First-principles data

tetragonal Ca2ZnSnN (space group P4/mmm, no. 123)
functional: DFT (PBEsol)
electronic density of states near the Fermi level (within about 0.2 eV): 0.347 states/eV per atom
Hill-averaged shear modulus G_H: 38.67 GPa
isotropic Young's modulus in the Voigt–Reuss–Hill (VRH) scheme: 96.23 GPa
single-crystal elastic constant C11: 105.7 GPa
single-crystal elastic constant C12: 8.16 GPa
single-crystal elastic constant C13: 63.51 GPa

tetragonal Zr2ZnIn (space group I4/mmm, no. 139)
functional: BEEF-vdW
electronic density of states near the Fermi level (within about 0.2 eV): 0.801 states/eV per atom
average electron speed at the Fermi level: 4.031 10⁵ m/s

rhombohedral GeSc2STe3 (space group R3m, no. 160), under biaxial strain of +1% in the (0001) plane, other dimensions fixed
functional: rev-vdW-DF2
electronic density of states near the Fermi level (within about 0.2 eV): 0.271 states/eV per atom

CrFeB2 (space group Amm2)
functional: DFT (PBEsol)
electronic density of states near the Fermi level (within about 0.2 eV): 0.682 states/eV per atom
average electron speed at the Fermi level: 2.620 10⁵ m/s
DOS spin polarization near E_F: -2.80 %
Hill-averaged shear modulus G_H: 196.8 GPa
isotropic Young's modulus in the Voigt–Reuss–Hill (VRH) scheme: 482.8 GPa
maximum spin magnetic moment on a single atom: 1.541 μ_B

AgCu6Ge (space group P-6m2)
functional: DFT (PBEsol)
electronic density of states near the Fermi level (within about 0.2 eV): 0.311 states/eV per atom
Hill-averaged shear modulus G_H: 46.51 GPa
isotropic Young's modulus in the Voigt–Reuss–Hill (VRH) scheme: 126.5 GPa
single-crystal elastic constant C11: 220.5 GPa
single-crystal elastic constant C12: 131.3 GPa
single-crystal elastic constant C13: 102.0 GPa

Lu2RuP (space group Amm2), on the lattice of La2RuP
functional: HSEsol
electronic density of states near the Fermi level (within about 0.2 eV): 0.492 states/eV per atom
average electron speed at the Fermi level: 3.907 10⁵ m/s

orthorhombic Sr2Ru4Si3Ge (space group Amm2, no. 38), external pressure of 2.5 GPa
functional: DFT (PBEsol)
electronic density of states near the Fermi level (within about 0.2 eV): 0.395 states/eV per atom

WAl2 (space group Cmcm), at 6 GPa
functional: DFT (PBEsol)
electronic density of states near the Fermi level (within about 0.2 eV): 0.265 states/eV per atom